formula & symmetry & case & observed & theory & remark & result \\
\hline
rutile (titanium dioxide) & - & (100) face, 9.2 Å thick film & TiO2 (rutile, P42/mnm): electron affinity = 3.9 eV (approximate) & DFT (LDA) & - & EA 5.48 eV \\
InBNSb(11$\bar{2}$0) surface & #160 & 9.0 Å thick film & - & DFT (PBEsol) & - & work function φ 4.44 eV \\
SnKP & #186 & - & - & PBE0 & - & calculated largest gap near E$_{F}$ 2.143 eV; calculated energy gap between occupied and unoccupied states 2.143 eV \\
CuAl & - & (100) film, ca. 11 Å thick, outermost aluminum exchanged for indium & - & DFT (PBEsol) & - & DOS near E$_{F}$ (about ±0.2 eV) 0.323 states/eV per atom \\
lead sulfite(010) surface & #11 & 10.8 Å thick film & - & HSE06@PBE & - & calculated smallest direct gap 4.165 eV \\
AlIn$_{2}$P$_{2}$As & #156 & - & - & PBE0@PBE & - & calculated VBM–CBM gap 2.17 eV \\
nickel & - & (10-10) film, ca. 9 Å thick, outermost nickel exchanged for copper & - & DFT (PBE) & - & mean nearest-neighbour distance 2.476 angstrom; separation of the outermost nuclei along the surface normal 7.191 angstrom; d$_{NN}$ between a substituted site and the rest of the film 2.500 angstrom \\
rammelsbergite (NiAs2) & Pnnm & (100) surface, 11.7 Å film & - & DFT (PBE) & - & DOS near E$_{F}$ (about ±0.2 eV) 0.362 states/eV per atom \\
strontium lanthanum aluminate & #107 & point defect $\mathrm{N_{O}}$ (site 2 of 3), 1 out of 20 & - & PW91 & doubtful: it includes the strain energy of another functional's geometry & ΔE$_{sub}$ 5.69 eV \\
Al$_{2}$GaPAs$_{2}$ & #6 & neutral point defect $\mathrm{H_{i}}$, vs. pure elements, 24 atoms/cell & - & vdW-DF & doubtful: it includes the strain energy of another functional's geometry & defect formation energy 2.01 eV \\
Sn$_{2}$Ge$_{2}$TeSe$_{3}$ & #8 & - & - & MACE-MPA-0 (machine-learned potential) & - & G$_{H}$ 13.05 GPa; Hill-averaged Young's modulus 33.46 GPa; maximum zone-centre vibrational frequency of the computational cell 173.1 cm-1; Poisson's ratio (Hill) 0.282; longitudinal sound velocity v$_{l}$ (polycrystalline) 2.750 km/s; v$_{t}$ (polycrystal) 1.516 km/s \\
SiWO$_{4}$(100) surface & #65 & 12.7 Å thick film & - & DFT (PBEsol) & - & γ$_{surf}$ 1.38 J/m² \\
TiZrHf$_{2}$N$_{4}$(010) surface & #12 & 6.3 Å thick film & - & DFT (PBEsol) & - & calculated VBM–CBM gap 0.00 eV \\
trigonal barium disilicide(11$\bar{2}$0) surface & - & 4.0 Å thick film & - & RPBE+D3 & doubtful: it includes the strain energy of another functional's geometry & γ$_{surf}$ 0.64 J/m² \\
HfPtS4 & P2/m & sheet, 2 layers & - & PBE+D3(BJ) & - & IP 6.10 eV \\
zincblende zinc telluride(110) surface & - & 15.3 Å thick film & ZnTe (cubic, F-43m): electron affinity = 3.5 eV & HSE06@PBE & - & EA 3.39 eV \\
Cu$_{2}$AgNi(100) surface & #119 & 7.4 Å thick film & - & DFT (r2SCAN) & - & γ$_{surf}$ 1.56 J/m² \\
WC-type molybdenum mononitride(11$\bar{2}$0) surface & - & 5.7 Å thick film & - & DFT (LDA) & doubtful: it includes the strain energy of another functional's geometry & γ$_{surf}$ 2.56 J/m² \\
Bi$_{4}$SSe$_{5}$ & #6 & sheet, 2-layer slab & - & PBE+D3(BJ) & doubtful & IP 5.52 eV \\
Al$_{2}$GaScN$_{4}$ & #6 & neutral point defect $\mathrm{N_{i}}$, 32-atom supercell & - & hybrid DFT (HSE06) & - & calculated energy gap between occupied and unoccupied states 1.924 eV; total spin magnetic moment of the cell 1 μB; maximum site-projected spin moment 0.297 μB \\
ZrHf & #187 & - & - & SevenNet-0 (machine-learned potential) & - & cell volume per atom 23.0 Å³ per atom \\
beta-lanthanum(001) surface & - & 10.3 Å thick film & - & DFT (PBEsol) & - & DOS near E$_{F}$ (about ±0.2 eV) 1.878 states/eV per atom \\
Al$_{2}$SeS & #160 & sheet, 1 layer thick & - & PBEsol+D3 & doubtful & EA 4.04 eV \\
Al$_{2}$Cu$_{3}$Co & #166 & point defect $\mathrm{Pt_{Cu}}$ (8-fold site), 16.7% Pt doping & - & WC & - & DOS near E$_{F}$ (about ±0.4 eV) 0.732 states/eV per atom; spin polarisation near the Fermi level -23.87 %; total spin magnetic moment of the cell 1.245 μB; maximum site-projected spin moment 0.593 μB \\
Bi4S3Te3 & C2/m & sheet, 1 layer & - & r2SCAN+D4 & - & EA 4.65 eV \\
orthorhombic lithium gallium selenide & - & point defect $\mathrm{Sb_{Se}}$ (site 1 of 2), 1 out of 16 & - & DFT (PBEsol) & - & lattice parameter along the a axis 6.988 angstrom; unit-cell parameter b 8.338 angstrom; unit-cell parameter c 6.535 angstrom; mean dopant-site bond length (CN = 4) 2.756 angstrom; per-atom volume change ΔV/V$_{0}$ 1.572 % \\
WMoInCsO$_{8}$ & #156 & neutral point defect $\mathrm{Cs_{i}}$, 36-atom supercell & - & PBE0 & - & calculated largest gap near E$_{F}$ 4.568 eV; calculated energy gap between occupied and unoccupied states 1.491 eV; total spin magnetic moment of the cell 1 μB; maximum site-projected spin moment 0.154 μB \\
Zn4SSe2Te & P3m1 & (11-20) surface, 4.0 Å film & - & HSE06@PBE & - & calculated smallest direct gap 3.800 eV \\
D019 SnNi$_{3}$ & - & - & - & DFT (PBE) & doubtful & DOS near E$_{F}$ (about ±0.2 eV) 0.631 states/eV per atom \\
GeSb2Se4 & R3m & Al substituting for Ge, 1 in 4 & - & rev-vdW-DF2 & doubtful & ΔE$_{sub}$ -0.57 eV \\
HfTiGe2O8 & I-4m2 & - & - & DFT (PBE) & - & mean high-frequency relative permittivity 5.289; mean long-wavelength refractive index 2.300; n$_{e}$ − n$_{o}$ 0.114 \\
Al$_{2}$GaN$_{3}$ & - & (010) film, slab thickness ca. 14 Å, Miller indices {110} in the underlying cubic lattice, In substitution at the outermost Al positions & - & DFT (PBE) & - & EA 4.18 eV \\